First-principles data

## non-defect Si–Si bond near the interface of Si(001) covered by Si4O5N2, 0.1 Å into the amorphous Si4O5N2 from interface 2
HSE06 results
remark: one site in one model; shallow levels aren't counted; a lower state of another sort isn't counted
stable charge across the gap of Si: 0.00 e

## O vacancy with added 2 H near the interface of Hf0.5Zr0.5O2/SiO2 on Si(001), 0.1 Å into the amorphous Hf0.5Zr0.5O2 from interface 2, the first interface of SiO2 with Hf0.5Zr0.5O2
TASK results
remark: one site in one model; shallow levels aren't counted; includes a wider rearrangement of the stack
stable charge across the gap of Si: 0.00 e

## interstitial oxygen near the SiO2/Si(111) heterointerface, 0.7 Å into the Si from interface 1, bonded to 2 Si at charge 0, bonded to 2 Si at charge -2
HSE06 results
remark: one site in one model; shallow levels aren't counted
stable charge across the gap of Si: 0.00 e

## an O vacancy with added F near the interface of HfSiO4 on Si(001), 0.4 Å into the amorphous HfSiO4 from interface 1, the upper (001) face of Si against HfSiO4
HSE06 results
remark: one site in one model; shallow levels aren't counted
stable charge across the gap of Si: 1 e

## interstitial oxygen near the interfaces of a ZrO2/SiO2 bilayer dielectric on Si(001), 0.6 Å into the Si from interface 1, the upper (001) face of Si against SiO2, bonded to 2 Si at charge 0
r2SCAN results
remark: one site in one model; shallow levels aren't counted; the defect moves or rebonds away from this site
stable charge across the gap of Si: 0.00 e

## B replacing one Si atom near the interface of the HfO2/Si(001) stack after H addition, 8.6 Å into the Si from interface 1, the upper (001) face of Si against HfO2
HISS results
remark: one site in one model; shallow levels aren't counted
stable charge across the gap of Si: 0.00 e

## P_Si in the vicinity of the Al2O3/Si(001) interface, 3.2 Å into the Si from interface 1, the upper (001) face of Si against Al2O3
HSE06 results
remark: one site in one model; shallow levels aren't counted; includes a wider rearrangement of the stack
stable charge across the gap of Si: 1 e

## trivalent silicon center (three Si-Si back bonds) plus added chlorine near the (001) Si/Si2N2O boundary, 1.0 Å into the Si from interface 2
HISS results
remark: one site in one model; shallow levels aren't counted; a lower structure may be missing
stable charge across the gap of Si: 0.00 e